Calculated properties

Crystal  Symmetry  Case  Functional  Remark  Solution energy at the highest saddle (against bulk Mn) [eV]
HfB2  P6/mmm  Mn_i diffusion  r2SCAN meta-GGA  not checked against measurements; may not be converged with the cell's size  10.60